First-principles data

Task: estimate the rev-vdW-DF2 result for MoOF4* → MoOF3* + F* on Mo(110) precovered with 14.3 Al/nm² (simulation cell of 1.12 nm² in the surface plane).
Answer: stretched Mo-F bond length in the TS geometry (bond breaking) 1.98 angstrom, modulus of the imaginary harmonic frequency of the transition structure on a rigid slab 74 1/cm, net atomic Bader charges summed over the adsorbate in the transition state -2.68 e and ZPE(TS) − ZPE(reactant state) 0.00 eV